Calculated properties

- MoPt2Se8V (space group P2/m, No. 10): r²SCAN+rVV10 avg. NN distance at the Mo site (6 neighbors) 2.580 Å
- Mo3SSe3Te2 (space group Cm, No. 8): rev-vdW-DF2 avg. NN distance at the Mo site (6 neighbors) 2.618 Å